Computed values

ωB97M-V (PySCF) gives the pathway for B(OH) insertion into the H3C-SiF3 bond an insertion activation energy ΔE‡ of 94.35 kJ/mol, a reaction energy E_rxn of -185.28 kJ/mol and a singlet-triplet energy gap ΔE_ST of the attacker of 311.74 kJ/mol.
r2SCAN (PySCF) predicts that the insertion of Ga(CH3) into H3Si-SiH3 has an insertion activation energy ΔE‡ of 70.40 kJ/mol, a reaction energy E_rxn of -91.52 kJ/mol and a singlet-triplet energy gap ΔE_ST of the attacker of 198.83 kJ/mol.
OrbMol (a learned potential, on PBE0 structures) gives the insertion of CHF into H3C-GeH3 an insertion activation energy ΔE‡ of 41.60 kJ/mol, a reaction energy E_rxn of -329.14 kJ/mol and a singlet-triplet energy gap ΔE_ST of the attacker of 65.71 kJ/mol.
OrbMol (a learned potential, on PBE0 structures) gives the pathway for Si(SH)(SiH3) insertion into the H3Si-SnH3 bond an insertion activation energy ΔE‡ of 31.05 kJ/mol, a reaction energy E_rxn of -167.96 kJ/mol and a singlet-triplet energy gap ΔE_ST of the attacker of 122.63 kJ/mol.
CCSD(T) (Psi4, jul-cc-pV(D+d)Z) gives the insertion of P(NH2) into H3Si-SiH3 an insertion activation energy ΔE‡ of 26.09 kJ/mol, a reaction energy E_rxn of -198.15 kJ/mol and a singlet-triplet energy gap ΔE_ST of the attacker of -14.22 kJ/mol.
CCSD(T) at the basis limit gives the pathway for Al(SH) insertion into the H3Si-SiH3 bond an insertion activation energy ΔE‡ of 110.43 kJ/mol, a reaction energy E_rxn of -93.65 kJ/mol and a singlet-triplet energy gap ΔE_ST of the attacker of 232.27 kJ/mol.
CCSD(T) at the basis limit predicts that the pathway for GeH2 insertion into the H3Si-GeH3 bond has an insertion activation energy ΔE‡ of 11.43 kJ/mol, a reaction energy E_rxn of -182.35 kJ/mol and a singlet-triplet energy gap ΔE_ST of the attacker of 112.28 kJ/mol.
CCSD(T) (PySCF, jul-cc-pV(D+d)Z) predicts that the pathway for Al(CH3) insertion into the H3C-SiH3 bond has an insertion activation energy ΔE‡ of 148.20 kJ/mol, a reaction energy E_rxn of -95.54 kJ/mol and a singlet-triplet energy gap ΔE_ST of the attacker of 198.09 kJ/mol.
CCSD(T) (Psi4, jul-cc-pV(D+d)Z) predicts that the pathway for BCl insertion into the H3C-SiH3 bond has an insertion activation energy ΔE‡ of 120.78 kJ/mol, a reaction energy E_rxn of -229.10 kJ/mol and a singlet-triplet energy gap ΔE_ST of the attacker of 244.62 kJ/mol.
OrbMol (a learned potential, on PBE0 structures) gives the pathway for BCl insertion into the H3Si-SiF3 bond an insertion activation energy ΔE‡ of 26.10 kJ/mol, a reaction energy E_rxn of -220.32 kJ/mol and a singlet-triplet energy gap ΔE_ST of the attacker of 203.64 kJ/mol.
OrbMol (a learned potential, on PBE0 structures) gives the pathway for GeH(NH2) insertion into the H3C-SiH3 bond an insertion activation energy ΔE‡ of 132.73 kJ/mol and a singlet-triplet energy gap ΔE_ST of the attacker of 181.42 kJ/mol.
ωB97M-V (Psi4, def2-TZVPD) predicts that the insertion of SiCl(OH) into H3Si-SiH3 has an insertion activation energy ΔE‡ of 107.89 kJ/mol, a reaction energy E_rxn of -103.00 kJ/mol and a singlet-triplet energy gap ΔE_ST of the attacker of 280.25 kJ/mol.
HSE06 (Psi4) gives the pathway for AlCl insertion into the H3Si-SnH3 bond an insertion activation energy ΔE‡ of 69.57 kJ/mol, a reaction energy E_rxn of -83.37 kJ/mol and a singlet-triplet energy gap ΔE_ST of the attacker of 269.79 kJ/mol.
CCSD(T) (Psi4, basis: jun-cc-pV(T+d)Z) predicts that the insertion of SiH(NH2) into H3C-SiH3 has an insertion activation energy ΔE‡ of 114.59 kJ/mol and a singlet-triplet energy gap ΔE_ST of the attacker of 169.53 kJ/mol.
OrbMol (a learned potential, on PBE0 structures) gives the insertion of BCl into H3Si-SiH3 an insertion activation energy ΔE‡ of 68.89 kJ/mol, a reaction energy E_rxn of -215.10 kJ/mol and a singlet-triplet energy gap ΔE_ST of the attacker of 203.64 kJ/mol.
ωB97M-V (Psi4, def2-TZVPD) gives the pathway for Si(OH)2 insertion into the H3Si-SiH3 bond an insertion activation energy ΔE‡ of 124.45 kJ/mol, a reaction energy E_rxn of -91.04 kJ/mol and a singlet-triplet energy gap ΔE_ST of the attacker of 302.26 kJ/mol.
ωB97M-V (Psi4, def2-TZVPD) predicts that the pathway for SiHCl insertion into the H3Si-SiH2OH bond has an insertion activation energy ΔE‡ of 2.91 kJ/mol, a reaction energy E_rxn of -179.06 kJ/mol and a singlet-triplet energy gap ΔE_ST of the attacker of 159.93 kJ/mol.
MP2 (Psi4, basis: jun-cc-pV(Q+d)Z) gives the insertion of B(OH) into H3C-SnH3 an insertion activation energy ΔE‡ of 93.85 kJ/mol, a reaction energy E_rxn of -247.33 kJ/mol and a singlet-triplet energy gap ΔE_ST of the attacker of 274.55 kJ/mol.
ωB97M-V (PySCF, def2-TZVPD, basis: jun-cc-pV(T+d)Z) gives the pathway for GeCl(NH2) insertion into the H3C-SnH3 bond an insertion activation energy ΔE‡ of 142.49 kJ/mol and a reaction energy E_rxn of -66.84 kJ/mol.
ωB97M-V (Psi4, def2-TZVPD, basis: jun-cc-pV(T+d)Z) predicts that the pathway for CHCl insertion into the H3Si-SiH3 bond has an insertion activation energy ΔE‡ of -0.34 kJ/mol, a reaction energy E_rxn of -386.87 kJ/mol and a singlet-triplet energy gap ΔE_ST of the attacker of 30.07 kJ/mol.
CCSD(T) at the basis limit gives the insertion of BCl into H3Si-GeH3 an insertion activation energy ΔE‡ of 57.58 kJ/mol, a reaction energy E_rxn of -207.87 kJ/mol and a singlet-triplet energy gap ΔE_ST of the attacker of 247.59 kJ/mol.
CCSD(T) (PySCF, jul-cc-pV(D+d)Z) gives the pathway for Al(SH) insertion into the H3Si-SnH3 bond an insertion activation energy ΔE‡ of 89.05 kJ/mol, a reaction energy E_rxn of -91.94 kJ/mol and a singlet-triplet energy gap ΔE_ST of the attacker of 226.71 kJ/mol.